Simulation summary

r²SCAN + a Boltzmann size-effect model gives Ru$_{2}$Si in Pnma, No. 62 ((001) single crystal, in-plane transport perpendicular to [010], fully diffuse surface scattering (p = 0)) (remark: not checked against measurements; its bulk resistivity comes from a calculation that missed its lab check) a square-wire resistivity at 295 K (5 nm wide) of 93.0 μΩ cm, a square-wire resistivity at 295 K (10 nm wide) of 74.4 μΩ cm and a square-wire resistivity at 295 K (20 nm wide) of 65.4 μΩ cm.
LAK on r²SCAN geometries predicts that an O atom (bonded to 1 In, 1 Ga and 1 Zn; 3.02 Å from the defect) at interstitial H (charge -1; as a hydroxyl; nearest metals Ga at 2.3 Å, Zn at 2.4 Å, Zn at 2.7 Å, Ga at 2.8 Å and In at 2.9 Å) in amorphous InGaZnO$_{4}$ with a low mass density of 5.53 g cm⁻³ (remark: such values missed their lab check; a learned potential made the glass; metals trap two of the electrons, and in HSE06 such forms are almost never as stable as charge +1) has a quadrupole coupling C_Q of ¹⁷O of -5.36 MHz.